Calculated properties

We ran r²SCAN on a (010) slab of K3As4OBr2Cl4F7 (P1) and found that its γ_surf is 0.10 J/m^2.
We ran r2SCAN+rVV10 on a (001) slab of Nb4SnTe (P4mm) and found that its γ_surf is 0.43 J/m^2.
We ran r2SCAN+rVV10 on a (331) slab of YRhTe (F-43m) (remark: may be polar) and found that its γ_surf is 1.36 J/m^2.
When a (310) slab of W2IrB6 (Cmcm) is calculated with r²SCAN, the γ_surf is 2.88 J/m^2.
When a (110) slab of Pt2B (P42/mnm) is calculated with r²SCAN, the γ_surf is 1.33 J/m^2.
When a (310) slab of HfGeO4 (I41/amd) is calculated with r²SCAN, the γ_surf is 1.25 J/m^2.
We ran GGA-PBEsol on a (20-21) slab of Pd3Pb2Sb (P63/mmc) and found that its γ_surf is 0.87 J/m^2.
We ran r²SCAN on a (10-1) slab of Bi2O2(SO4) (C2/c) and found that its γ_surf is 0.43 J/m^2.
When the (110) surface of Pb2FeOsO6 (I4mm) is calculated with r²SCAN, the γ_surf is 0.91 J/m^2.
We ran GGA-PBEsol on the (101) surface of NbV3O (P4/mmm) and found that its γ_surf is 2.68 J/m^2.
We ran r²SCAN on a (311) slab of FeGeSi (Cmce) (NM calculation) and found that its γ_surf is 1.56 J/m^2.
When the (11-20) surface of PtS (P6222) is calculated with r²SCAN, the γ_surf is 0.49 J/m^2.
We ran r2SCAN+rVV10 on a (101) slab of Hg2GeSe4 (I-4) (remark: may be polar) and found that its γ_surf is 0.50 J/m^2.
We ran r²SCAN on the (123) surface of AgCdAuGeTe4 (I-4) and found that its γ_surf is 0.30 J/m^2.
When a (11-1) slab of Sn3WO6 (C2/m) is calculated with r²SCAN, the γ_surf is 0.23 J/m^2.
When a (10-1) slab of ordered K2Te1.5S1.5 (P1) is calculated with r2SCAN+rVV10, the γ_surf is 0.31 J/m^2.
When a (10-11) slab of ReI3 (R-3m) is calculated with r²SCAN, the γ_surf is 0.01 J/m^2.
We ran r²SCAN on a (001) slab of Cu2CdTiTe4 (P-42m) and found that its γ_surf is 0.04 J/m^2.
When the (110) surface of Mg3PN (Pm-3m) is calculated with r²SCAN, the γ_surf is 1.19 J/m^2.
We ran r2SCAN+U on a (112) slab of Y2NiGeO6 (P21/c) and found that its γ_surf is 1.42 J/m^2.
When a (130) slab of Be5O5H (Cm) is calculated with r²SCAN, the γ_surf is 0.84 J/m^2.
When a (111) slab of ZrRhBi (F-43m) is calculated with r²SCAN (remark: may be polar), the γ_surf is 1.67 J/m^2.
We ran r2SCAN+rVV10 on the (11-23) surface of Ba2PtIn2BiAs2 (P3m1) and found that its γ_surf is 0.69 J/m^2.
We ran r²SCAN on a (110) slab of Cu6Zn6Ge (I4/mmm) and found that its γ_surf is 1.06 J/m^2.